{"compound": "conversion of surface-bound BH3 to surface-bound BH2 and one H adatom on Rh(111) with acac preadsorbed at an areal density of 1.9 nm⁻²", "system": "1.57 nm² cell, acac: acetylacetonate", "method": "optB88-vdW//rev-vdW-DF2", "remark": "the same calculation in rev-vdW-DF2 missed its lab check on clean surfaces' barriers", "barrier height from the adsorbed reactant to the transition state [eV]": 0.10, "activation energy of the reverse reaction from the separately adsorbed products [eV]": 0.16}
{"compound": "Ta(CH3)3Cl2* → Ta(CH3)3Cl* + Cl* on Al3Ta(110), Al-terminated, 5.0 C2H5 nm⁻² precoverage", "system": "1.4 nm² cell", "method": "optB88-vdW//rev-vdW-DF2", "remark": "the same calculation in rev-vdW-DF2 missed its lab check on clean surfaces' barriers; the barrier may be too high, as the path starts above the reactants' lowest state; the layer rearranges into a higher form than its reference, and a lower one may exist", "barrier height from the adsorbed reactant to the transition state [eV]": 1.18, "saddle-point energy with respect to the gaseous reactant [eV]": 0.57}
{"compound": "bond scission in SiCl2I* yielding SiCl2* + I* on Si-terminated HfSi(210) (axes chosen so that b < c < a)", "method": "RPBE//rev-vdW-DF2", "barrier height from the adsorbed reactant to the transition state [eV]": 0.07}
{"compound": "the reaction MoHCp2Cl* → MoCp2Cl* + H* on Mo(110)", "method": "r²SCAN+rVV10//rev-vdW-DF2", "remark": "the same calculation in rev-vdW-DF2 missed its lab check; an adsorbate's ring lies on the surface, and has nearly left its metal", "barrier height from the adsorbed reactant to the transition state [eV]": 0.24}
{"compound": "the reaction Zr(CH3)2Cp2* → Zr(CH3)Cp2* + CH3* on Si-terminated ZrSi2(021) (axes c < a < b)", "method": "rev-vdW-DF2", "remark": "this method missed its lab check; the saddle is mainly another motion than the bond's breaking", "barrier height from the adsorbed reactant to the transition state [eV]": 0.62, "saddle-point energy with respect to the gaseous reactant [eV]": -0.61}
{"compound": "Hf(NH3)I4* dissociation to Hf(NH3)I3* + I* on the HfN(100) surface exposing both Hf and N", "method": "rev-vdW-DF2", "remark": "this method missed its lab check", "barrier height from the adsorbed reactant to the transition state [eV]": 0.49}
{"compound": "hydrogen loss from adsorbed CHCHNH (CHCHNH* → CHCHN* + H*) on the Ni/Si-terminated NiSi(010) slab with bulk axes b < a < c", "method": "rev-vdW-DF2", "remark": "this method missed its lab check", "barrier height from the adsorbed reactant to the transition state [eV]": 1.17}
{"compound": "the reaction Si3H8* → SiH3SiH2* + SiH3* on Co/Si-terminated CoSi(100) precovered with 13.7 Si per nm²", "system": "1.17 nm² cell", "method": "RPBE//rev-vdW-DF2", "remark": "the reactant is unbound in this method, so this means little", "barrier height from the adsorbed reactant to the transition state [eV]": 1.27}
{"compound": "surface step BH2OC(CF3)(CHC(CF3)(O))* → BHOC(CF3)(CHC(CF3)(O))* + H* on the Ir(100) surface", "method": "RPBE//rev-vdW-DF2", "remark": "a lower, chelated state may have been missed; the reactant is unbound in this method, so this means little", "barrier height from the adsorbed reactant to the transition state [eV]": 0.02}
{"compound": "reaction SiH3SiH2SiH2* → SiH3SiH2* + SiH2* on Mo/Si-terminated tetragonal MoSi2(110)", "method": "RPBE//rev-vdW-DF2", "remark": "a bond is so stretched that an adsorbate may be little more than its pieces", "barrier height from the adsorbed reactant to the transition state [eV]": 0.49}
{"compound": "bond-breaking step Si(CH3)(CHCH2)* → SiCH3* + CH2CH* on η2-CuAl(001) (b < c < a) terminated in Al/Cu", "method": "rev-vdW-DF2", "remark": "this method missed its lab check", "barrier height from the adsorbed reactant to the transition state [eV]": 1.13}
{"compound": "reaction Cu(iPr-amd)* → Cu* + iPr-amd* on Al-terminated θ-CuAl2(001) precovered with 2.7 CH3CH(CH2)CH3 per nm²", "system": "1.83 nm² cell, iPr-amd: N,N'-diisopropylacetamidinate", "method": "rev-vdW-DF2", "remark": "this method missed its lab check on clean surfaces' barriers; the surface itself rearranges; the layer rearranges into a lower form than its reference; counts from the reactant's rearranged layer; the search may have missed a lower arrangement of the layer", "barrier height from the adsorbed reactant to the transition state [eV]": 0.78}
{"compound": "decomposition of Nb(CH3)3Cl2* to Nb(CH2)(CH3)2Cl2* + H* over silicon-terminated NbSi2(10-12) with preadsorbed chlorine (7.8 atoms/nm²)", "system": "1.53 nm² cell", "method": "r²SCAN+rVV10//rev-vdW-DF2", "remark": "the same calculation in rev-vdW-DF2 missed its lab check on clean surfaces' barriers; the surface itself rearranges; an adsorbed state may be short-lived; the layer has a lower arrangement that the search missed; the layer rearranges into a higher form than its reference, and a lower one may exist", "barrier height from the adsorbed reactant to the transition state [eV]": 1.87}
{"compound": "reaction AlCpI* → AlI* + (Cp)* on Al-terminated NiAl(100)", "method": "optB88-vdW//rev-vdW-DF2", "remark": "the same calculation in rev-vdW-DF2 missed its lab check; an adsorbate's ring lies on the surface, and has nearly left its metal; the barrier may be far too high, as the path may not begin at the reactant's lowest pose; further bonds break past the saddle", "barrier height from the adsorbed reactant to the transition state [eV]": 0.54}
{"compound": "the reaction BH3* → BH2* + H* on Ru(0001) precovered with 3.1 Me-amd per nm²", "system": "1.59 nm² cell, Me-amd: N,N'-dimethylacetamidinate", "method": "rev-vdW-DF2", "remark": "this method missed its lab check on clean surfaces' barriers", "barrier height from the adsorbed reactant to the transition state [eV]": 0.19, "activation energy of the reverse reaction from the separately adsorbed products [eV]": 0.16}
{"compound": "carbon-depositing step CH3C(C)CH* → CH3CCH* + C* on mixed aluminum/ruthenium-terminated RuAl(110)", "method": "RPBE//rev-vdW-DF2", "barrier height from the adsorbed reactant to the transition state [eV]": 0.94}
{"compound": "Ti(CH2)* ⟶ Ti* + CH2* dissociation on the mixed Si/Ti-terminated (0001) facet of Ti5Si3", "method": "rev-vdW-DF2", "remark": "this method missed its lab check; the program warned about an electronic state; the saddle has no imaginary mode on a rigid slab", "barrier height from the adsorbed reactant to the transition state [eV]": 0.04}
{"compound": "reaction ScCp3* → Sc(cyclo[CCHCHCHCH])Cp2* + H* on Al/Sc-terminated Al3Sc(111) precovered with 15.3 Al per nm²", "system": "2.03 nm² cell", "method": "optB88-vdW//rev-vdW-DF2", "remark": "the same calculation in rev-vdW-DF2 missed its lab check on clean surfaces' barriers; the surface itself rearranges; the barrier may be too high, as the path starts above the reactants' lowest state; a lower path, on which other bonds change too, may exist; the barrier may be too low, as DFT didn't follow the whole path", "barrier height from the adsorbed reactant to the transition state [eV]": 1.03}
{"compound": "reaction Si2H6* → 2 SiH3* on Si-terminated PtSi(011) (axes b < a < c) precovered with 3.8 CH3 per nm²", "system": "1.58 nm² cell", "method": "rev-vdW-DF2", "remark": "this method missed its lab check on clean surfaces' barriers", "barrier height from the adsorbed reactant to the transition state [eV]": 0.66, "activation energy of the reverse reaction from the separately adsorbed products [eV]": 2.07, "saddle-point energy with respect to the gaseous reactant [eV]": 0.23, "change in transition-state energy from the clean surface, with both energies relative to the gas [eV]": 0.03}
{"compound": "reaction Ti(N(CH3)2)2Cl2* → Ti(N(CH3)2)2Cl* + Cl* on Si-terminated C54-TiSi2(111) precovered with 8.8 Si per nm²", "system": "1.36 nm² cell", "method": "rev-vdW-DF2", "remark": "this method missed its lab check on clean surfaces' barriers; DFT didn't follow the whole path", "barrier height from the adsorbed reactant to the transition state [eV]": 0.55, "saddle-point energy with respect to the gaseous reactant [eV]": -0.31}
{"compound": "the reaction Si3H8* → SiH3SiHSiH3* + H* on Ni-terminated δ-Ni2Si(100) (axes b < a < c) precovered with 2.9 CH2CHCH2 per nm²", "system": "1.05 nm² cell", "method": "RPBE//rev-vdW-DF2", "remark": "the layer rearranges into a higher form than its reference, and a lower one may exist; an adsorbate has partly split; it may split as it lands", "barrier height from the adsorbed reactant to the transition state [eV]": 0.27}
{"compound": "decomposition of SiH2I2* to SiHI2* + H* over silicon-terminated TaSi2(10-12) with preadsorbed fluorine (15.7 atoms/nm²)", "system": "1.53 nm² cell", "method": "r²SCAN+rVV10//rev-vdW-DF2", "remark": "the same calculation in rev-vdW-DF2 missed its lab check on clean surfaces' barriers; the surface itself rearranges; it may split as it lands; the layer has a lower arrangement that the search missed; the layer rearranges into a lower form than its reference; the search may have missed a lower arrangement of the layer; may include a further rebuilding of the surface", "barrier height from the adsorbed reactant to the transition state [eV]": 1.19}
{"compound": "reaction CH3C(CH2)CH2* → tmm* + H* on Al-terminated Ni2Al3(10-11)", "system": "tmm: trimethylenemethane", "method": "r²SCAN+rVV10//rev-vdW-DF2", "remark": "the same calculation in rev-vdW-DF2 missed its lab check", "barrier height from the adsorbed reactant to the transition state [eV]": 0.94}
{"compound": "decomposition of SiHCl3* to SiCl3* + H* over silicon-terminated tetragonal WSi2(112) with preadsorbed bromine (6.4 atoms/nm²)", "system": "1.24 nm² cell", "method": "optB88-vdW//rev-vdW-DF2", "remark": "the same calculation in rev-vdW-DF2 missed its lab check on clean surfaces' barriers; the surface itself rearranges; the layer has a lower arrangement that the search missed; the barrier may be too high, as the path starts above the reactants' lowest state; the layer rearranges into a higher form than its reference, and a lower one may exist", "barrier height from the adsorbed reactant to the transition state [eV]": 1.62}
{"compound": "decomposition of SiCl4* to SiCl3* + Cl* over silicon-terminated CoSi2(111) with preadsorbed cobalt (5.4 atoms/nm²)", "system": "1.12 nm² cell", "method": "RPBE//rev-vdW-DF2", "remark": "the program warned about an electronic state; the saddle is mainly another motion than the bond's breaking; the reactant is unbound in this method, so this means little", "barrier height from the adsorbed reactant to the transition state [eV]": 0.28}
{"compound": "elementary step C2H6_ad → 2 CH3_ad on Si-terminated Mo5Si3(110)", "method": "rev-vdW-DF2", "remark": "this method missed its lab check", "barrier height from the adsorbed reactant to the transition state [eV]": 2.55, "saddle-point energy with respect to the gaseous reactant [eV]": 2.31}
{"compound": "HCN–H bond-breaking step CHNH* → HCN* + H* on Al-terminated D023-ZrAl3(110)", "method": "rev-vdW-DF2", "remark": "this method missed its lab check", "barrier height from the adsorbed reactant to the transition state [eV]": 1.24}
{"compound": "the reaction Si2Cl6* → SiCl2SiCl3* + Cl* on Si-terminated Mo3Si(110) precovered with 3.0 CO per nm²", "system": "1.35 nm² cell", "method": "optB88-vdW//rev-vdW-DF2", "remark": "the same calculation in rev-vdW-DF2 missed its lab check on clean surfaces' barriers; DFT didn't follow the whole path", "barrier height from the adsorbed reactant to the transition state [eV]": 0.15}
{"compound": "surface reaction SiH3CH3* → SiH2CH3* + H* on CsCl-type RuSi (110), Ru/Si-terminated, carrying 14.4 Si per nm² beforehand", "system": "0.97 nm² cell", "method": "RPBE//rev-vdW-DF2", "remark": "the reactant is unbound in this method, so this means little", "barrier height from the adsorbed reactant to the transition state [eV]": 0.98}
{"compound": "decomposition of surface-bound (CH3)2NNH2 to surface-bound CH3N(CH2)NH2 and hydrogen adatom on Ni(111)", "method": "r²SCAN+rVV10//rev-vdW-DF2", "remark": "the same calculation in rev-vdW-DF2 missed its lab check", "barrier height from the adsorbed reactant to the transition state [eV]": 0.90, "saddle-point energy with respect to the gaseous reactant [eV]": -0.74}